Relaxed structures from a DFT study of the reaction Ru(cymene)(chd)* → Ru(chd)* + cymene* on Ru(10-15) precovered with 5.9 NH per nm²

They can include metastable forms and reference structures, such as a clean host or a free molecule. Learned potentials proposed many of the starting structures, and made any amorphous part.

A slab (H10N10Ru100), relaxed in rev-vdW-DF2 with the first 50 atoms held:
120
Lattice="14.2115 0 0 -6.4626 11.9131 0 0 0 25" pbc="T T F"
Ru 7.378 0.919 6
Ru 6.086 3.301 6
Ru 4.793 5.684 6
Ru 3.501 8.067 6
Ru 2.208 10.449 6
Ru 0.273 0.148 6.134
Ru -1.02 2.53 6.134
Ru -2.312 4.913 6.134
Ru -3.605 7.296 6.134
Ru -4.897 9.678 6.134
Ru 4.793 1.058 6.803
Ru 3.501 3.441 6.803
Ru 2.208 5.824 6.803
Ru 0.916 8.206 6.803
Ru -0.377 10.589 6.803
Ru 11.899 0.287 6.937
Ru 10.607 2.67 6.937
Ru 9.314 5.053 6.937
Ru 8.022 7.435 6.937
Ru 6.729 9.818 6.937
Ru 2.208 1.198 7.607
Ru 0.916 3.581 7.607
Ru -0.377 5.963 7.607
Ru -1.669 8.346 7.607
Ru -2.962 10.729 7.607
Ru 9.314 0.427 7.741
Ru 8.022 2.81 7.741
Ru 6.729 5.192 7.741
Ru 5.437 7.575 7.741
Ru 4.144 9.957 7.741
Ru -0.377 1.338 8.411
Ru -1.669 3.72 8.411
Ru -2.962 6.103 8.411
Ru -4.254 8.485 8.411
Ru -5.547 10.868 8.411
Ru 6.729 0.567 8.544
Ru 5.437 2.949 8.544
Ru 4.144 5.332 8.544
Ru 2.852 7.714 8.544
Ru 1.559 10.097 8.544
Ru 11.25 1.477 9.214
Ru 9.957 3.86 9.214
Ru 8.665 6.242 9.214
Ru 7.372 8.625 9.214
Ru 6.08 11.008 9.214
Ru 4.144 0.706 9.348
Ru 2.852 3.089 9.348
Ru 1.559 5.471 9.348
Ru 0.267 7.854 9.348
Ru -1.026 10.237 9.348
Ru 8.669 1.641 10.009
Ru 7.375 3.997 10.006
Ru 6.097 6.362 10.031
Ru 4.807 8.777 10.016
Ru 3.514 11.145 10.033
Ru 1.555 0.846 10.108
Ru 0.279 3.222 10.109
Ru -1.027 5.626 10.138
Ru -2.306 7.981 10.136
Ru -3.61 10.385 10.112
Ru 6.084 1.767 10.808
Ru 4.789 4.128 10.804
Ru 3.49 6.519 10.795
Ru 2.208 8.895 10.805
Ru 0.892 11.252 10.784
Ru 13.177 0.962 10.925
Ru 11.888 3.371 10.895
Ru 10.593 5.761 10.934
Ru 9.289 8.112 10.92
Ru 8.006 10.514 10.936
Ru 3.493 1.827 11.583
Ru 2.153 4.281 11.647
Ru 0.9 6.61 11.608
Ru -1.73 11.372 11.596
Ru -0.406 9.062 11.694
Ru 10.602 1.125 11.763
Ru 8.003 5.916 11.839
Ru 6.696 8.236 11.772
Ru 5.418 10.636 11.756
Ru 9.342 3.489 11.861
Ru -3.049 9.242 12.319
Ru -4.298 11.56 12.325
Ru 0.978 2.015 12.384
Ru -0.374 4.415 12.357
Ru 8.015 1.14 12.49
Ru 5.303 6.028 12.492
Ru -1.578 6.878 12.452
Ru 4.126 8.389 12.472
Ru 2.857 10.744 12.534
Ru 6.589 3.564 12.635
Ru 12.594 2.21 13.113
Ru 8.693 9.344 13.086
Ru 7.443 11.762 13.074
N 8.23 4.469 13.218
Ru 11.364 4.545 13.247
Ru 2.898 6.257 13.24
Ru 9.959 7.028 13.192
Ru 5.4 1.435 13.337
N 10.495 2.544 13.34
Ru 4.102 3.722 13.302
Ru 1.573 8.49 13.253
N 7.939 7.437 13.423
Ru 0.335 10.963 13.35
N 2.111 3.32 13.508
N -0.426 8.177 13.558
N 2.054 11.814 14.034
N -2.635 6.35 14.094
H 10.023 2.291 14.218
N -1.146 3.881 14.158
H 8.539 4.662 14.182
H 1.592 3.773 14.277
H 7.448 7.159 14.282
N 5.67 3.144 14.402
H -0.9 8.611 14.368
N 5.79 0.088 14.671
H 8.835 0.039 15.001
H -2.221 6.54 15.014
H -0.801 4.082 15.105
H 5.992 3.334 15.357
H 6.24 0.362 15.559
